formula, symmetry, case, functional, electron effective mass [m_e]
RbLiCuAs, "P2_1/m, monoclinic", "+3% (001) biaxial strain, out-of-plane dimension fixed", TASK, 0.35
Al2GeSe, "I-42d, tetragonal", -0.8% biaxial strain parallel to (001), r2SCAN meta-GGA, 0.33